Formula; System; Method; me* [m₀]
SnCdSe2; atomically thin sheet; PBEsol; 0.31